Calculated properties

When Y2ScRh3Ni6 (space group C2/m) is calculated with GGA-PBEsol, the total magnetic moment per atom is 0.17 Bohr magnetons per atom.
We ran GGA-PBEsol on Cs4IF3 (space group Pm-3m) and found that its isotropic aggregate VS is 1.352 km/s and its ΘD (elastic) is 133.4 K.
We ran DD-r²SCANH on AgSiP (space group R3m) and found that its theoretical electronic band gap is 1.36 eV.
We ran HSE on SiGeO4 (space group I-4) (remark: doubtful: it includes the strain energy of another functional's geometry) and found that its energy relative to the composition-weighted average of SiO2 and GeO2 in their I-42d forms is 9.624 meV/atom.
When YAgSe2 (space group C2/m) is calculated with GGA-PBEsol, the bulk modulus B0 is 47 GPa.
When MgZn2Cl6 (space group C2/m) (on the lattice of MgCd2Cl6) is calculated with r²SCAN+D3(BJ), the frequency of the lowest Γ-point optical mode (negative values denote imaginary frequencies) is 56.81 cm-1.
We ran GGA-PBEsol on AgScS2 (space group P-4m2) and found that its formation energy from the elements is -1.12 eV atom⁻¹.
When MgZr2Rh (space group P4mm) (+1.5% uniaxial strain along [110], other dimensions held) is calculated with PET-OMAD-S (machine-learned potential), the frequency of the lowest Γ-point optical mode (negative values denote imaginary frequencies) is 118.3 cm-1.